At the DFT (r2SCAN) level, tetragonal AlNi9Sb2 in P4/mmm shows a nearest-neighbour Ni–Al distance of 2.50 Å, a nearest-neighbour spacing d(Ni–Ni) of 2.50 Å and a nearest-neighbour Ni–Sb distance of 2.58 Å.
At the DFT (r2SCAN) level, tetragonal MgBaAsF in P4/nmm shows a ΔE(VB1–VB2) of 0.00 eV.
At the DFT (r2SCAN) level, orthorhombic Al10Ru2Mg in Cmcm shows a ruthenium 4d density of states at the Fermi energy per eV per ruthenium atom of 0.32 and an aluminum 3p density of states at the Fermi energy per eV per aluminum atom of 0.19.
At the hybrid DFT (HSE06) level, Li14P2O3N6 in P-3 shows a computed energy band gap of 5.19 eV.
According to r2SCAN+rVV10, monoclinic Cs2Si2Se5 in C2/c has an effective mass of holes at 7° to the bc-plane normal of 3.2 m_0, an effective mass of holes in the b direction of 4.9 m_0 and a hole band mass in a direction inclined at 7° to [001] of 19 m_0.
According to DFT (r2SCAN), Rb2Pa(IO3)6 in R-3 has a computed energy band gap of 0.43 eV.
At the r2SCAN+rVV10 level, monoclinic C15H12BrN3O in P2_1 shows a formation enthalpy of 0.02 eV/atom.
According to r2SCAN with spin–orbit coupling, orthorhombic Zn8Co3Sc3 in Immm has a magnetization due to electron spin of 0.24 T.
At the DFT (r2SCAN) level, orthorhombic Al2Mn3B2 in Cmmm shows a bulk modulus K of 119 GPa.
According to DFT (r2SCAN), tetragonal Ru2CoYC in P4/mmm has a principal component of the electric field gradient at the yttrium site of -2.23 ×10²¹ V/m², an EFG asymmetry parameter η at the Y site of 0.00, a principal component of the electric field gradient at the cobalt site of -1.25 ×10²¹ V/m², an EFG asymmetry parameter η at the Co site of 0.00, a magnitude of CQ(Co) of 12.7 MHz and a highest NQR transition frequency for Co of 2.73 MHz.
At the DFT (r2SCAN) level, orthorhombic PtRh3Co in Cmcm shows a max. atomic-sphere spin moment ms of 2.23 μ_B.
According to r2SCAN+rVV10, monoclinic Y4SiI5 in C2/m has a density of states at the Fermi energy including spin-orbit interaction of 0.34 per eV per atom.
According to DFT (r2SCAN), monoclinic Ga3Ba2Si2 in C2/m has a plasma energy ħω_p of 3.25 eV, a Fermi velocity vF (rms) of 4.89 ×10⁵ m/s, a ρλ of 24.0 ×10⁻¹⁶ Ω m², a minimum plasma frequency of 2.03 eV, a max. plasma freq. of 3.77 eV and a figure of merit ρλ along the optimal transport axis of 18.0 ×10⁻¹⁶ Ω m².
According to r2SCAN+rVV10, monoclinic NSe2Cl3 in P2_1/c has a number of 2p electrons per nitrogen atom in filled states of 3.4, a nitrogen 2p band centre (filled states only, valence band top at zero) of -3.86 eV, a number of 4p electrons per selenium atom in filled states of 3.0, a selenium 4p band centre (filled states only, valence band top at zero) of -4.04 eV, a number of 3p electrons per chlorine atom in filled states of 5.3 and a chlorine 3p band centre (filled states only, valence band top at zero) of -2.34 eV.
According to DFT (r2SCAN), orthorhombic NiGdGe2 in Cmcm has a number of 4s electrons per germanium atom in filled states of 1.4, a band center ε_4s − EF of occupied Ge states of -9.20 eV, a number of 4p electrons per germanium atom in filled states of 2.9 and a band center ε_4p − EF of occupied Ge states of -3.56 eV.
According to DFT (r2SCAN), tetragonal AgIrCa2N in P4/mmm has a calcium 3d density of states at the Fermi energy per eV per calcium atom of 0.34, an iridium 5d density of states at the Fermi energy per eV per iridium atom of 0.38, a silver 4d density of states at the Fermi energy per eV per silver atom of 0.021 and a nitrogen 2p density of states at the Fermi energy per eV per nitrogen atom of 0.21.
At the DFT (r2SCAN) level, tetragonal BiNiMg in P4/nmm shows a magnitude of CQ(Ni) of 4.19 MHz, a highest NQR transition frequency for Ni of 2.09 MHz, a principal component of the electric field gradient at the bismuth site of -22.3 ×10²¹ V/m², an EFG asymmetry parameter η at the Bi site of 0.00, a magnitude of CQ(Bi) of 228 MHz and a highest NQR transition frequency for Bi of 38.0 MHz.
At the DFT (r2SCAN) level, Y3Mg3CuGa2 in P-62m shows a worst-axis resistivity scaling figure of merit ρ0 × λ of 73.7 ×10⁻¹⁶ Ω m².
According to r2SCAN shifted to the HSE06 gap, BaSrHfSnO6 in F-43m has a direct-transition absorption onset at α = 10 × 10⁴ cm⁻¹ of 6.82 eV, a direct absorption coefficient at 589 nm of 0.00 per μm and a maximum theoretical PV efficiency for a 0.5-micrometer-thick absorber (direct absorption only) of 0.0 %.
According to hybrid DFT (HSE06), monoclinic CdMgS2 in C2/m has a computed energy band gap of 1.98 eV.
At the DFT (r2SCAN) level, rhombohedral Zn2Zr3La2 in R3m shows an interband part of Im ε(ω) at a photon energy of 3 eV of 15 and an interband part of Im ε(ω) at a photon energy of 5 eV of 6.4.
At the DFT (r2SCAN) level, monoclinic RhCuS2 in P2_1/m shows a ΔE(VB1–VB2) of 0.01 eV.
At the r2SCAN+rVV10 level, C9H14O3 in P-1 shows a nearest-neighbour H–O distance of 0.98 Å, a nearest-neighbour C–H distance of 1.09 Å, a nearest-neighbour C–O distance of 1.23 Å and a nearest-neighbour spacing d(C–C) of 1.35 Å.
At the r2SCAN+U level, triclinic NiFe3V2P6O24 in P1 shows a computed energy band gap of 0.63 eV.